We ran r2SCAN on Na2Cu2MgZnTe4 in P21/m, #11 and found that its calculated density is 4.90 g/cm3, its energy above the convex hull of competing phases is 79 meV atom⁻¹ and its cohesive energy is 2.84 eV atom⁻¹.
We ran r2SCAN+rVV10 on SiTeSe in I212121, #24 and found that its calculated density is 4.41 g/cm3 and its cohesive energy is 3.62 eV atom⁻¹.
When CdAl4As2S4 in C222, #21 is calculated with r2SCAN+rVV10, the calculated density is 3.34 g/cm3, the energy above the convex hull of competing phases is 51 meV atom⁻¹ and the cohesive energy is 4.06 eV atom⁻¹.
We ran r2SCAN on BaIr4Bi12 in Im-3, #204 and found that its calculated density is 11.92 g/cm3, its energy above the convex hull of competing phases is 3 meV atom⁻¹, its cohesive energy is 3.60 eV atom⁻¹ and its DOS at the Fermi level is 0.41 per eV per atom.
We ran r2SCAN on Cu2WTe4 in I-42m, #121 and found that its calculated density is 6.65 g/cm3, its energy above the convex hull of competing phases is 12 meV atom⁻¹ and its cohesive energy is 3.64 eV atom⁻¹.
When Zr8Ru2N5 in P4/nmm, #129 is calculated with r2SCAN, the calculated density is 7.81 g/cm3, the energy above the convex hull of competing phases is 15 meV atom⁻¹, the cohesive energy is 6.96 eV atom⁻¹ and the DOS at the Fermi level is 0.30 per eV per atom.
We ran r2SCAN on TaNbPb in P4/nmm and found that its calculated density is 12.52 g/cm3, its energy above the convex hull of competing phases is 164 meV atom⁻¹, its cohesive energy is 5.58 eV atom⁻¹ and its DOS at the Fermi level is 0.77 per eV per atom.
When VIr2Pt6 in P-31m, #162 is calculated with r2SCAN, the calculated density is 20.03 g/cm3, the energy above the convex hull of competing phases is 87 meV atom⁻¹, the cohesive energy is 6.08 eV atom⁻¹ and the DOS at the Fermi level is 1.15 per eV per atom.
When EuTa7O19 in P321, #150 is calculated with r2SCAN, the calculated density is 8.51 g/cm3, the energy above the convex hull of competing phases is -10 meV atom⁻¹ and the cohesive energy is 7.28 eV atom⁻¹.
When Li10Ba5Ge4SiO20 in I-4 is calculated with r2SCAN, the calculated density is 4.50 g/cm3, the energy above the convex hull of competing phases is 35 meV atom⁻¹ and the cohesive energy is 5.03 eV atom⁻¹.
We ran r2SCAN on Y2WN2 in P4/nmm, #129 and found that its calculated density is 8.64 g/cm3, its energy above the convex hull of competing phases is 103 meV atom⁻¹, its cohesive energy is 6.62 eV atom⁻¹ and its DOS at the Fermi level is 0.17 per eV per atom.
When Sr2ThIr8PbGe2Si6 in P4/mmm, #123 is calculated with r2SCAN, the calculated density is 11.46 g/cm3, the energy above the convex hull of competing phases is 77 meV atom⁻¹, the cohesive energy is 6.04 eV atom⁻¹ and the DOS at the Fermi level is 0.34 per eV per atom.
When Mo2Ge3Si in P4mm, #99 is calculated with r2SCAN, the calculated density is 8.29 g/cm3, the energy above the convex hull of competing phases is 55 meV atom⁻¹, the cohesive energy is 4.77 eV atom⁻¹ and the DOS at the Fermi level is 0.09 per eV per atom.
We ran PBEsol on Ba2OsO6 in Fm-3m, #225 and found that its calculated density is 6.95 g/cm3 and its energy above the convex hull of competing phases is 47 meV atom⁻¹.
When Mn2RuAg in P4/nmm, #129 is calculated with r2SCAN, the calculated density is 8.93 g/cm3, the energy above the convex hull of competing phases is 29 meV atom⁻¹, the cohesive energy is 3.98 eV atom⁻¹ and the DOS at the Fermi level is 0.65 per eV per atom.
When bismuth trioxide in P1, #1 is calculated with r2SCAN, the calculated density is 9.16 g/cm3, the energy above the convex hull of competing phases is 19 meV atom⁻¹ and the cohesive energy is 3.88 eV atom⁻¹. Measurements on Bi2O3 (P21/c) find a cohesive energy of 1735.6 kJ/mol (298.15 K, enthalpy of atomisation at 298 K). Measurements on Bi2O3 (α (bismite), P21/c) find a density of 9.371 g/cm³ (X-ray).
When K7Mo3O13 in Cmc21, #36 is calculated with r2SCAN+U, the calculated density is 2.48 g/cm3 and the energy above the convex hull of competing phases is 89 meV atom⁻¹.
We ran r2SCAN on SrCa3Lu8O16 in Pm, #6 and found that its calculated density is 8.29 g/cm3, its energy above the convex hull of competing phases is 26 meV atom⁻¹ and its cohesive energy is 6.79 eV atom⁻¹.
We ran PBEsol on Ba3Sr2Sc4NbO13 in P4/mmm, #123 and found that its calculated density is 5.40 g/cm3, its energy above the convex hull of competing phases is 40 meV atom⁻¹ and its DOS at the Fermi level is 0.07 per eV per atom.
We ran r2SCAN on Cu11ZnGa4 in Cmm2, #35 and found that its calculated density is 8.81 g/cm3, its energy above the convex hull of competing phases is 10 meV atom⁻¹, its cohesive energy is 3.58 eV atom⁻¹ and its DOS at the Fermi level is 0.30 per eV per atom.
When Mg24Zn4CrV3O32 in Fmmm, #69 is calculated with r2SCAN+U, the calculated density is 4.27 g/cm3 and the energy above the convex hull of competing phases is 68 meV atom⁻¹.
We ran r2SCAN on Ni3CoO6 in Ia-3, #206 and found that its calculated density is 6.03 g/cm3, its energy above the convex hull of competing phases is 36 meV atom⁻¹, its cohesive energy is 4.68 eV atom⁻¹ and its DOS at the Fermi level is 0.12 per eV per atom.
We ran r2SCAN on tin(II) phosphite in Cmce, #64 and found that its calculated density is 3.41 g/cm3, its energy above the convex hull of competing phases is 20 meV atom⁻¹ and its cohesive energy is 4.53 eV atom⁻¹.
When příbramite (copper antimony diselenide) is calculated with optB86b-vdW, the calculated density is 6.13 g/cm3 and the energy above the convex hull of competing phases is 62 meV atom⁻¹.